Simulation summary

compound; symmetry; case; functional; calculated lowest direct band-gap energy E_dir [eV]
BiSb3Te6; -; sheet; HSE06@PBE; 1.364
LiLaO2; P4/mmm; -; HSE06@PBE; 2.601
LaYSe3; P3m1; on the lattice of LaYS3; HSE06@PBE; 2.136
Ge1 O4 Si1; C2, monoclinic; uniaxial strain ∥ [001]: +4.5%, transverse dimensions constant; HSE06@PBE; 6.260
W2S3Se; -; sheet, +0.75% biaxial strain in its plane; HSE06 hybrid DFT; 2.334
Cd4S2SeTe; Cm; -; HSE06@PBE; 1.179
Ge3SiO8; P2/m; +0.8% uniaxial strain along [001]; PBE+D3(BJ); 1.803
As2 In7 P5; Imm2, orthorhombic; Imm2 ordered phase, 48% dissimilar pairs; SCAN; 0.653